Calculated properties

rev-vdW-DF2 predicts that the HfSe$_2$ monolayer supported on a polar α-In$_2$Se$_3$-like Al$_2$Se$_3$ monolayer (1×1 on 1×1 cells, the polar layer strained to fit, the polar layer's dipole towards HfSe2, which lies on its fourfold side) (remark: not checked against measurements; rough, as the gap is nearly or fully closed) has a ΔV (vacuum above minus vacuum below) of 1.366 V.

HSE06-D3(BJ) on r²SCAN+rVV10 geometries predicts that the HfSe$_2$ monolayer supported on a polar α-In$_2$Se$_3$-like In$_2$S$_3$ monolayer (1×1 on 1×1 cells, the polar layer strained to fit, the polar layer's dipole away from HfSe2, which lies on its sixfold side) (remark: not checked against measurements) has a ΔV (vacuum above minus vacuum below) of -1.692 V.

HSE06-D3(BJ) on r²SCAN+rVV10 geometries predicts that monolayer GaSe-type InS on a polar monolayer of α-In2Se3-type Ga2Se3 (1×1 on 1×1 cells, the polar layer strained to fit, the polar layer's dipole away from GaSe-type InS, which lies on its sixfold side) (remark: not checked against measurements) has a ΔV (vacuum above minus vacuum below) of -1.236 V.

rev-vdW-DF2 predicts that a bilayer heterojunction with a ZrSe$_2$ top layer and a polar CuBiP$_2$Se$_6$ bottom layer (√3×√3 on 1×1 cells, rotated by 30°, the polar layer strained to fit, the polar layer's dipole towards ZrSe2, which lies on its side with the Cu) (remark: not checked against measurements) has a ΔV (vacuum above minus vacuum below) of 0.156 V.